DFT results

B2GP-PLYP-D3(BJ)//ωB97X-D3(BJ) predicts that the gas-phase dissociative ionization e⁻ + RhH(OAc)2 → RhH(OAc)⁺ + OAc + 2 e⁻ (remark: not checked against measurements) has a thermochemical threshold energy at 0 K of 11.98 eV.
PBE0-D3(BJ)//ωB97X-D3(BJ) predicts that Cl⁺ fragment ion production via e⁻ + InCl(PH$_{3}$) → In(PH$_{3}$) + Cl⁺ + 2e⁻ in the gas phase (remark: not checked against measurements) has a thermochemical threshold energy at 0 K of 17.39 eV.